Calculated properties

a shorted capacitor of polar (Pca21) Hf0.5Zr0.5O2 (111) between Ru(0001) electrodes, 6 cation planes thick, ordered alloy, hcp Ru strained to fit the film, abrupt single-domain model, polarization counted from cubic fluorite, with Hf in place of all the outermost cations at its top interface, polarized toward the top interface / TASK on r2SCAN+rVV10 geometries (remark: not checked against measurements) / top-interface CBO shift from the stoichiometric-interface value: -0.10 eV
short-circuited Mo(110)/Pca2_1-Hf0.5Zr0.5O2(001)/Mo(110) heterostructure, 8 cation planes thick, ordered alloy, bcc Mo strained to fit the film, abrupt single-domain model, polarization counted from cubic fluorite, with Zr in place of all the outermost cations at its top interface, polarized away from the top interface / TASK on r2SCAN+rVV10 geometries (remark: not checked against measurements) / top-interface CBO shift from the stoichiometric-interface value: 0.25 eV